First-principles data

At the DFT (PBEsol) level, the (10-10) surface of Sc4AgIn2Ga [R-3m] (7.0 Å film) shows a workfunction of 3.67 eV.
According to HSE12s+SOC, the neutral point defect Ag_Nb in a sheet of TaNbAgS4 (cell size N_atoms = 28) (remark: doubtful) has a workfunction of 5.54 eV.
At the r²SCAN+SOC level, the (001) surface of TaRh2 [Pnma] (8.2 Å film) shows a workfunction of 4.22 eV.
At the DFT (LDA) level, the (110) surface plane of Heusler ZrCo2Al (t_film = 4.2 Å) shows a workfunction of 4.12 eV.
At the DFT (r2SCAN) level, the (100) surface plane of LaRuPdSi2 [I-4m2] (t_film = 8.2 Å) shows a workfunction of 3.98 eV.
At the hybrid DFT (HSE06) level, the (11-20) surface plane of TaRuGe [P-6m2] (t_film = 6.4 Å) shows a workfunction of 4.51 eV.
According to hybrid DFT (HSE06), the (10-11) surface plane of Pt2CuIn4 [R-3m] (t_film = 11.0 Å) has a workfunction of 3.91 eV.
At the DFT (r2SCAN) level, the (010) surface plane of CuZn3Ga [Cmcm] (t_film = 23.0 Å) shows a workfunction of 4.10 eV.